Computed values

According to DFT (r2SCAN), Fe5 Ni2 [I4/mmm, tetragonal] has a rms displacement along one axis at 0 K (Fe) of 0.039 Å and a rms displacement along one axis at 0 K (Ni) of 0.044 Å.

According to HSE06+SOC, ZnGaAsS [R3m] has a undoped Seebeck coefficient with scattering by density of states (900 K) of -958 μV/K.